First-principles data

AlN(000-1) with adsorbed H, reaction H* → H(g) (desorption of a radical) at a surface N atom, H on three top atoms in four, 1.00 nm² cell / r2SCAN+rVV10 / H–N bond length before bond breaking: 1.02 Å